formula, symmetry, case, functional, E_surf [J/m²]
dizirconium silicide, I4/mcm, "(101) facet, 4.1 Å thick layer", PBEsol, 2.15